First-principles data

Calculations on rhombohedral Li₂TaNbO₆ [R3, rhombohedral] with MACE-MPA-0 (machine-learned potential) yield an energy of mixing from LiNbO3 and LiTaO3 in the R-3 structure of -1.487 meV/atom.